Computed values

Task: estimate the DD-r²SCANH result for the cadmium mercury zinc telluride CdHg4Zn3Te8 (Cmm2, No. 35).
Answer: calculated width of the largest electronic gap close to E_F 0.886 eV and calculated HOMO-LUMO energy gap ΔE_HL 0.886 eV